We ran r²SCAN50 on Hg$_{8}$BeMgS$_{4}$Se$_{6}$ (space group C2) (remark: doubtful: it includes the strain energy of another functional's geometry) and found that its ΔE$_{mix}$ vs. Imm2 MgHg$_{4}$S$_{2}$Se$_{3}$ and Imm2 BeHg$_{4}$S$_{2}$Se$_{3}$ is -8.954 meV per atom.